Computed values

- ordered Hg₀.₅Zn₀.₅Te (R3m): PBEsol heat of formation -0.27 eV per atom